Crystal, System, Functional, Remark, "O K-edge XANES peak height (absolute cross section, peak 1 of 2) [Mb]", X-ray absorption cross-section σ at the 2nd of 2 O K-edge peaks [Mb]
amorphous InGaZnO4 of low density (4.75 g/cm³), "O atom (of a hydroxyl; neighbours In at 2.18 Å (which has 5 O), In at 2.20 Å (6 O); H at 0.970 Å; 0.97 Å from the defect) at interstitial H (charge +1; as a hydroxyl; nearest metals In at 2.6 Å, In at 2.6 Å, Ga at 2.8 Å, Zn at 3.4 Å and In at 3.5 Å), 1 eV broadening, energy scale calibrated to ZnO's measured peak", LAK with a full core hole on r²SCAN geometries, not checked against measurements; a learned potential made the glass, 1.64, 0.86